Calculated properties

| Formula | Symmetry | Case | Theory | Remark | Result |
|---|---|---|---|---|---|
| Au4CuGa2 | Pbam, No. 55 | - | PBEsol | - | bulk modulus 125 GPa |
| CuO | P42/mmc | Br substituting for O, 1 in 16 | GAM | doubtful: a missing or small moment may come from starting with too little spin, or none | substitution energy 1.9 eV |
| MgZnS2 | Pnma, No. 62 | - | HISS | - | calculated smallest direct gap 4.268 eV |
| SrMoN3 | P1, No. 1 | substitutional germanium impurity at the nitrogen site (Ge_{N}) (site 4 of 6), 1-in-18 replacement | r2SCAN+D3(BJ)-ATM | - | substitution energy 4.7 eV |
| Ta2Ru5As | Pbam, No. 55 | - | PET-MAD-S 1.6 (machine-learned potential) | - | volume 15 Å³ per atom |
| TlCO2H | - | (001) film, about 9 Å thick, with Se for the outermost O | MS0 | - | electron affinity 3.5 eV |
| CsAsF4 (cesium tetrafluoroarsenate(III)) | C2, No. 5 | (100) face, 15.2 Å slab | PBEsol | - | ionization potential 6.9 eV |
| Hf2Si | I4/mcm | Cu substituting for Hf, 6.25% Cu | r²SCAN | - | lattice constant a 6.514 Å; lattice constant c 5.173 Å; mean distance from the doped site to its 15 nearest neighbours 3.149 Å; change in volume per atom -1.304 % |
| Ca2Zn4Al3Sn | C222, No. 21 | - | PBEsol | doubtful: it relaxed to a cell whose proportions differ from the given one's by over 8% | energy of formation -0.3 eV per atom |
| La2Ir (10-10) surface | P-3m1, No. 164 | 14.6 Å slab | r²SCAN | - | work function 2.6 eV |
| Rb2ZrBrCl5 | I4mm | - | MS1 | doubtful | mean electron mass 2.30 electron masses |
| La2PtGa | P2_1/m, No. 11 | - | SG4 | doubtful: it includes the strain energy of another functional's geometry | energy of formation -0.8 eV per atom |